crystal, system, method, remark, initial-state In 1s binding-energy shift (relative to its element's mean in the defect-free film) [eV], initial-state In 1s binding-energy shift (relative to the same atom without the defect) [eV]
amorphous phase of InGaZnO4 (3 K/ps quench), "In atom (bonded to 5 O; 3.90 Å from the defect) at an O vacancy holding two H (charge 0; as two H on metals; the missing O was bonded to 1 In, 1 Ga and 2 Zn; nearest metals Ga at 1.9 Å, Zn at 2.2 Å, In at 2.4 Å, Zn at 2.5 Å and Ga at 3.5 Å)", r2SCAN meta-GGA, not checked against measurements; a learned potential made the glass; with the core hole its sign may differ, 0.28, -0.28